TiAg2 in #191 by EAM (force field) => C44 16.20 GPa, Poisson's ratio ν_H in the Hill approximation 0.376, longitudinal sound speed in the polycrystalline material 4.388 km/s, S-wave velocity of the polycrystalline material 1.957 km/s, Debye temperature Θ_D from the average sound velocity 251.9 K
GaAlAsSb in #160, shear strain of +4.5% between the [11-20] and [0001] directions by r2SCAN (remark: without LO-TO splitting) => highest Γ-point phonon frequency 364 cm^-1
C2H3AgClN in #11, at 6 gigapascals by r2SCAN+D3(BJ) => lowest q = 0 optical phonon frequency ν_opt (minus sign if imaginary) 39.15 cm^-1
Ca2FeO3 in Immm by PBEsol => S-wave velocity of the polycrystalline material 4.150 km/s, Debye temperature Θ_D from the average sound velocity 597.4 K
CsNaSe in #187 by vdW-DF3-opt1 => conduction-band effective mass 0.24 m_0
LiAgGa2Se3Te in P1, on the lattice of LiAgAl2Se3Te by PBEsol (remark: without LO-TO splitting) => highest Γ-point phonon frequency 346 cm^-1
NbBSe in #166, [1-100] axis strained uniaxially by +0.75% by HSE06+D3(BJ) => mean atomic volume 14.1 Å3/atom
SnWS4 in #10 by rVV10 => electronic density of states near the Fermi level (within about 0.2 eV) 0.245 states/eV per atom, arithmetic mean of the Voigt and Reuss shear moduli 25.96 GPa, Young's modulus E in the Hill approximation 63.96 GPa, Poisson's ratio ν_H in the Hill approximation 0.232
AlInN2 in P-4m2 by optB88-vdW => mean atomic volume 13.3 Å3/atom
KNaTl2I4 in #10, +3% uniaxial deformation along [100], cell otherwise fixed by PBEsol => lowest q = 0 optical phonon frequency ν_opt (minus sign if imaginary) 21.86 cm^-1, average high-frequency dielectric constant 4.288, static refractive index n(0) averaged over directions 2.071
Rh7In in #225 by r2SCAN+rVV10 => electronic density of states near the Fermi level (within about 0.2 eV) 0.994 states/eV per atom
InGeSb2 in #166 by HSE06 => heat of formation 0.11 eV/atom
KTaN2 in #122 by PBEsol (remark: without LO-TO splitting) => highest Γ-point phonon frequency 1024 cm^-1
Zr2GaP in #63 by PBEsol (remark: without LO-TO splitting) => highest Γ-point phonon frequency 406 cm^-1
CuHg2GaSe2S2 in #1 by HISS => hole effective mass (harmonic mean over directions) 0.271 m_0, CuHg2GaSe4–CuHg2GaS4 mixing energy (I-4 endmembers as reference) 3.474 meV atom⁻¹
CdHgS2 in #156 by SevenNet-0 (machine-learned potential) => mean atomic volume 26.7 Å3/atom
Sn2SO2 in #8 by evGW0@r2SCAN => calculated energy band gap 2.60 eV
MnCo5Sb in #123 by r2SCAN (remark: doubtful: it relaxed to a cell whose proportions differ from the given one's by over 8%; without LO-TO splitting) => highest Γ-point phonon frequency 299 cm^-1
RbAsCl3F in #1 by AM05 => heat of formation -1.47 eV/atom
Lu4C2SbAs in #187 by LAK (remark: doubtful: it includes the strain energy of another functional's geometry) => heat of formation -0.78 eV/atom
Ra2YMoO6 in Fm-3m by r2SCAN+rVV10 => calculated energy band gap 0.00 eV
CdSnZn2Te4 in C2/m, +2% biaxial strain in the (010) plane by r2SCAN (remark: without LO-TO splitting) => highest Γ-point phonon frequency 140 cm^-1
Al4P2AsSb in Pmm2 by PBEsol => hole effective mass (harmonic mean over directions) 0.360 m_0, arithmetic mean of the Voigt and Reuss shear moduli 38.90 GPa, Young's modulus E in the Hill approximation 99.10 GPa, Poisson's ratio ν_H in the Hill approximation 0.274, Vickers hardness predicted by an empirical model 5.874 GPa
KLiSe in #187 by optPBE-vdW (remark: without LO-TO splitting) => highest Γ-point phonon frequency 364 cm^-1
YAg4Zn2 in #139 by PBEsol => heat of formation -0.21 eV/atom
IrAgIn2 in Pmmm by r2SCAN => mean atomic volume 18.2 Å3/atom
Al3PAs2 in #119 by PBEsol0 => calculated energy band gap 2.77 eV
Rb2PN5 in #69 by r2SCAN => average high-frequency dielectric constant 2.661, static refractive index n(0) averaged over directions 1.631
MgFe2O3 in C2/m, at 4.5 GPa by r2SCAN (remark: not the ground state) => lattice parameter a 5.083 Å, length of lattice vector b 9.046 Å, c-axis length 2.934 Å, D_calc 5.393 g/cm3, average nearest-neighbor distance 2.088 Å, d_min(Fe–first shell) 2.118 Å
In4Al4NAs7 in #160 by r2SCAN => mean atomic volume 23.8 Å3/atom
K2NaTa3O9 in #164 by HISS+SOC => calculated lowest direct band-gap energy E_dir 4.641 eV
Sn2PbSi in C2 by HSE06 => electronic density of states near the Fermi level (within about 0.2 eV) 0.025 states/eV per atom, arithmetic mean of the Voigt and Reuss shear moduli 28.40 GPa, Young's modulus E in the Hill approximation 70.86 GPa, Poisson's ratio ν_H in the Hill approximation 0.248, longitudinal sound speed in the polycrystalline material 3.719 km/s, S-wave velocity of the polycrystalline material 2.154 km/s